Compound, Space group, System, Method, Remark, Hf-177 isotropic HFCC [MHz], ¹⁷⁷Hf anisotropic hyperfine parameter b (A∥ = a + 2b) [MHz]
monoclinic HfO2, P21/c, "O self-interstitial neighboring a H interstitial (O_i–H_i), charge 0, spin 1/2, about C1 symmetry, nucleus: Hf with 7 O at 2.03 to 2.26 Å, 2.19 Å from the atom with the most spin", HSE06, this charge is never the stable one; the isotropic part lacks core polarization, -13.5, -0.67